HSE06 run on ScHS in P-6m2 finished: computed smallest valence-to-conduction band separation at the same k-point = 1.71 eV